Calculated properties

SrCaPtAu in C2 was studied in GGA-PBEsol, where its volume equals 25.1 Å³/atom.
ordered Sr$_{0.5}$Ca$_{0.5}$AgGa in P$\bar{3}$m1, no. 164 was studied in HSE, where its volume equals 24.5 Å³/atom.
Within AM05, Ca$_3$MgRh$_4$N$_4$ in I$\bar{4}$2m, no. 121 is found to have a volume of 15.1 Å³/atom.
Within r²SCAN, YScNb2O8 in I-4 is found to have a volume of 11.6 Å³/atom.